Computed values

crystal & case & method & remark & result \\
\hline
amorphous phase of In-Ga-Zn-O with 2:3:1 cation stoichiometry & O atom (bonded to 1 In, 2 Ga and 1 Zn; 2.55 Å from the defect) at an O vacancy (charge 0; the missing O was bonded to 1 In and 2 Ga; nearest metals Ga at 1.5 Å, In at 1.9 Å, Ga at 2.4 Å, Ga at 3.3 Å and Ga at 3.7 Å) & LAK on r2SCAN geometries & such values missed their lab check; a learned potential made the glass & quadrupole coupling C_Q of ¹⁷O -1.97 MHz \\
amorphous In-Ga-Zn oxide (In:Ga:Zn = 5:1:3) & O atom (bonded to 2 In and 2 Zn at 1.90 to 2.18 Å), defect-free, quenched sample 6 & r2SCAN & such values missed their lab check; a learned potential made the glass & quadrupole coupling C_Q of ¹⁷O 1.19 MHz; field-gradient asymmetry η 0.62 \\